Calculated properties

We ran r2SCAN+rVV10 on InRbCs2As2 (Ibam, no. 72) and found that its hole mass (along a) is 0.83 m_e, its hole mass (along c) is 1.3 m_e and its hole mass (along b) is 3.8 m_e.
When WCrCa2O6 (P-1, no. 2) is calculated with r2SCAN+U, the hole mass (at 4° from the normal to the ac plane) is 1.8 m_e, the hole mass (at 10° from a) is 4.2 m_e and the hole mass (at 7° from c) is 9.7 m_e.
When TlCaScBr6 (P-31c) is calculated with r2SCAN+rVV10, the hole mass (in the ab plane) is 0.77 m_e and the hole mass (along c) is 0.74 m_e.
When GaGeS (R-3m, no. 166) is calculated with r2SCAN+rVV10, the hole mass (in the ab plane) is 0.26 m_e.
We ran r2SCAN+U+rVV10 on CoMg3Br8 (R-3m, no. 166) and found that its hole mass (in the ab plane) is 1.8 m_e and its hole mass (along c) is 2.1 m_e.
We ran r2SCAN on Ti3La2O9 (P-1, no. 2) and found that its hole mass (at 2° from a) is 2.4 m_e, its hole mass (at 16° from the normal to the ab plane) is 4.5 m_e and its hole mass (at 4° from the normal to the ac plane) is 25 m_e.
We ran r2SCAN+U on MnBO3 (C2/c) and found that its hole mass (at 10° from a) is 0.85 m_e, its hole mass (at 10° from the normal to the ab plane) is 2.6 m_e and its hole mass (along b) is 6.9 m_e.
When TlLiSiF6 (P312, no. 149) is calculated with r2SCAN, the hole mass (in the ab plane) is 2.1 m_e and the hole mass (along c) is 0.87 m_e.
We ran r2SCAN+rVV10 on PaPb2Rb3S6 (C2/m, no. 12) and found that its hole mass (along a) is 0.64 m_e, its hole mass (along b) is 0.71 m_e and its hole mass (normal to the ab plane) is 36 m_e.
We ran r2SCAN+rVV10 on Sn5K3Cl3F10 (Cmcm, no. 63) and found that its hole mass (along c) is 1.6 m_e and its hole mass (along a) is 4.3 m_e.
When Rb6I2BrCl3 (C2/m, no. 12) is calculated with r2SCAN+rVV10, the hole mass (along b) is 0.97 m_e and the hole mass (at 6° from the normal to the ab plane) is 39 m_e.
When VCs2Br4 (I4/mmm, no. 139) is calculated with r2SCAN+U+rVV10, the hole mass (in the ab plane) is 6.7 m_e.
We ran r2SCAN+rVV10 on C13H13BrO3S (P-1, no. 2) and found that its hole mass (at 18° from a) is 4.4 m_e, its hole mass (at 16° from [110]) is 8.3 m_e and its hole mass (at 16° from the normal to the ab plane) is 12 m_e.
We ran r2SCAN on Ba5Si2N6 (C2/c, no. 15) and found that its hole mass (at 21° from a) is 1.5 m_e, its hole mass (along b) is 2.0 m_e and its hole mass (at 9° from [101]) is 5.2 m_e.
We ran r2SCAN+rVV10 on MoTeS (R3m, no. 160) and found that its hole mass (in the ab plane) is 0.81 m_e and its hole mass (along c) is 1.6 m_e.
We ran r2SCAN+U on NiLiBO3 (P-1, no. 2) and found that its hole mass (at 9° from [10−1]) is 2.8 m_e, its hole mass (at 22° from the normal to the ac plane) is 3.9 m_e and its hole mass (at 12° from [1−11]) is 25 m_e.